Computed values

Compound & System & Functional & Remark & Trap level E$_t$(+2/0) referenced to E$_V$ of orthorhombic Hf$_{0.5}$Zr$_{0.5}$O$_2$ [eV] \\
\hline
Zr_Si defect near the orthorhombic Hf$_{0.5}$Zr$_{0.5}$O$_2$(100)/amorphous SiO$_2$ interface & 1.1 Å into the amorphous SiO2 from interface 1, at a site bonded to 4 O & TASK & one site in one model; involves a charge at which the stack's own anions bond to each other; the same calculation in HSE06 missed its lab check & 0.50 \\